Simulation summary

RhCl(PF3)2 adsorbed on Rh(211) precovered with 11.2 B per nm², 1.78 nm² cell; rev-vdW-DF2 (remark: the surface itself rearranges; a bond is so stretched that an adsorbate may be little more than its pieces; it may split as it lands); total net Bader charge summed over the adsorbate atoms -0.48 e; work function change upon adsorption, ΔΦ 0.22 eV; upper end of the adsorbate's harmonic vibrational spectrum 826 cm⁻¹
amorphous multicomponent oxide with In, Ga and Zn cations in a mole ratio of 1:3:2, Zn atom (bonded to 5 O; 2.81 Å from the defect) at interstitial H (charge -1; as a hydroxyl; nearest metals Zn at 2.4 Å, Ga at 2.4 Å, In at 2.7 Å, Zn at 2.8 Å and Zn at 2.8 Å); r2SCAN (remark: such values missed their lab check; a learned potential made the glass; metals trap two of the electrons, and in HSE06 such forms are almost never as stable as charge +1); ⁶⁷Zn quadrupolar coupling constant C_Q -21.1 MHz; η (EFG) 0.50
hydroxylated β-Ga$_{2}$O$_{3}$(010) surface (5.8 terminal OH nm⁻², 5.8 bridging OH nm⁻²), reaction O-GaEt2* + N2O → O-GaEt(OEt)* + N2 (oxidant's insertion; following O-H* + GaEt3 → O-GaEt2* + C2H6; the grafted Ga is bonded to one O and one OH of the surface), 1.37 nm² cell; r²SCAN+rVV10; q$_{Bader}$ of the reacting Ga atom at the TS 1.63 e; q$_{Bader}$ of the reacting C atom at the TS -0.23 e; q$_{Bader}$ of the reacting N atom at the TS 0.09 e; q$_{Bader}$ of the reacting O atom at the TS -0.57 e
reaction Ni(iPr-dad)2* → Ni(CH3CH(CH3)NCHCHNC(CH3)CH3)(iPr-dad)* + H* on Ni/Si-terminated NiSi(111) precovered with 1.3 N(CH3)2 per nm², 1.54 nm² cell, iPr-dad: 1,4-diisopropyl-1,4-diazabutadiene; harmonic transition-state theory on RPBE//rev-vdW-DF2 (remark: may be too fast, as any rise to the separated fragments isn't counted; the reactant is unbound in this method, so this means little); log10 k$_{fwd}$ (s⁻¹) at 200 °C 4.0; log10 k$_{fwd}$ (s⁻¹) at 300 °C 5.5; log10 k$_{fwd}$ (s⁻¹) at 400 °C 6.7
boron-doped amorphous silica (4 B per 15 Si, Si$_{30}$B$_{8}$O$_{72}$ supercell), one NH3 molecule, at one cell's lowest site, centred 2.08 Å from the nearest atom of the undisturbed glass, closest contact N to B 1.64 Å, at rest; r²SCAN+rVV10 (remark: the glass is a bond-switching model); 7th highest harmonic vibrational wavenumber of the guest in the rigid glass 880 cm⁻¹; 8th highest harmonic vibrational wavenumber of the guest in the rigid glass 870 cm⁻¹; 9th highest harmonic vibrational wavenumber of the guest in the rigid glass 490 cm⁻¹; 10th highest harmonic vibrational wavenumber of the guest in the rigid glass 290 cm⁻¹; 11th highest harmonic vibrational wavenumber of the guest in the rigid glass 250 cm⁻¹; 12th highest harmonic vibrational wavenumber of the guest in the rigid glass 210 cm⁻¹
freestanding Hf$_{0.5}$Zr$_{0.5}$O$_{2}$ membrane with (111) faces and 6 cation layers, derived from the polar oIII polymorph (Pca2_1), polar axis c, Hf and Zr in alternate planes, with 1 × (OH⁻ added on the positive face and H⁺ added on the negative face), doped with 1 Sr for Hf and 1 O vacancy per 45 Å² cell, dopants in the outermost cation layer at the polarization's negative face; r²SCAN on r²SCAN+rVV10 geometries (remark: not checked against measurements; includes a lasting rearrangement of the host); solution energy relative to rock-salt SrO and monoclinic HfO$_{2}$ -1.375 eV per Sr
one adsorbed Au atom on an W(211) substrate; transition-state theory on PBEsol (remark: the same calculation in r2SCAN+rVV10 missed its lab check on barriers); per-path rate constant for hopping in the lowest-barrier direction at 25 °C 3.7e+06 s⁻¹; per-path rate constant for hopping in the lowest-barrier direction at 100 °C 4.2e+07 s⁻¹; per-path rate constant for hopping in the lowest-barrier direction at 250 °C 6.7e+08 s⁻¹; per-path rate constant for hopping in the lowest-barrier direction at 400 °C 3.1e+09 s⁻¹
rutile SnO$_{2}$ in P4$_{2}$/mnm, C incorporated on the O sublattice, charge +3, spin 1/2, about C1 symmetry, nucleus: C with 2 O at 1.37 to 1.38 Å and 1 Sn at 2.18 Å, part of the defect and with the most spin; r²SCAN on HSE06 geometries (remark: this charge is never the stable one; a lower, rearranged state exists; in a test radical the isotropic part was over 25% off the all-electron value); carbon-13 contact hyperfine coupling 146 MHz; dipolar part of the ¹³C hyperfine interaction, (A∥ − A$_{iso}$)/2 53.9 MHz
a-Y$_{2}$O$_{3}$, reaction Y-O + NH3 → Y-NH2 + H-O of one molecule with one Y-O bond, at one 2.44 Å bond picked as typical, with the attacked Y bonded to 6 O, and the leaving O to 4 Y at angles of 100°, 106° and 142° to the bond; r²SCAN+rVV10 (remark: this method missed its lab check on reaction energies; a learned potential made the glass; other bonds change too; the search is unsure in glasses with a metal; the attacked bond doesn't fully break; counted from a lower form of the glass); reaction energy relative to the gas-phase molecule and the pristine glass (negative = exothermic) 0.45 eV
the gas-phase dissociative ionization e⁻ + TeMe(NEt2) → Te(NEt2) + CH3⁺ + 2 e⁻; CCSD(T)//ωB97X-D3(BJ) (remark: not checked against measurements); thermodynamic threshold (T = 0 K) 11.85 eV
indium zinc oxide (amorphous, 5 In per 1 Zn), O atom (bonded to 3 In; to 4 In without the defect; 2.59 Å from the defect) at an O vacancy (charge +2; the missing O was bonded to 2 In and 1 Zn; nearest metals Zn at 2.1 Å, In at 2.5 Å, In at 2.5 Å, Zn at 2.6 Å and In at 3.4 Å); HSE06 on r²SCAN geometries (remark: such values missed their lab check; a learned potential made the glass); oxygen-17 quadrupolar coupling C_Q 5.53 MHz
hafnium boride HfB$_{2}$ in P6/mmm, Zn diffusing by the vacancy mechanism, on Hf's site, paired with a vacancy of Hf; r2SCAN (remark: not checked against measurements; an upper bound; activation energies built on it missed their lab check); in-plane migration barrier, (001) plane 4.92 eV; E$_{m}$ (3D), upper bound 9.03 eV; energy of the highest solute–vacancy exchange transition state above the lowest-energy solute–vacancy pair 0.02 eV
(Zn, Si) co-doped layered hexagonal GaN with 16.7% Zn and 16.7% Si on the cation sites, layers held flat, clamped to the wurtzite phase's (0001) plane at 0% biaxial strain, one quasi-random Ga32Zn8Si8N48 cell; r²SCAN+rVV10 (remark: not checked against measurements); relative energy (wurtzite film = 0) 561.4 meV per formula unit
baddeleyite (ZrO$_{2}$), Bi incorporated on the Zr sublattice, charge 0, spin 1/2, about C1 symmetry, nucleus: O with 2 Zr at 2.07 to 2.09 Å and 1 Bi at 2.20 Å, 2.2 Å from the atom with the most spin; HSE06 (remark: this charge is never the stable one); smallest-magnitude principal value of the ¹⁷O hyperfine tensor -1.25 MHz; oxygen-17 hyperfine interaction tensor eigenvalue with the middle absolute value -1.44 MHz; oxygen-17 hyperfine interaction tensor eigenvalue farthest from zero -40.7 MHz; core-polarization contribution to the ¹⁷O isotropic hyperfine coupling constant 11.0 MHz
interstitial nitrogen beneath the stepped Mo(321) surface, the most weakly bound atom of an adsorbed layer of 10.8 N atoms/nm² (6 per cell), with the others left on the surface, most stable site 2.15 to 4.3 Å deep; rev-vdW-DF2 (remark: this method missed its lab check on pure metals; a whole plane shifted sideways, so it may depend on the slab's size); E − E(N on surface) 1.19 eV
the aqueous cleavage of the Ge-Ge bond of GeH(OH)2-GeH3 (a cluster model of germanium) by OH⁻ with N(CH3)4⁺, 3 further explicit waters, etchant at 1 mol/L, its parts already together, associative path; ωB97M-V/C-PCM//B3LYP-D4 (remark: this method missed its lab check); ΔG(separated reactants → product complex) at 25 °C -3.9 kJ mol⁻¹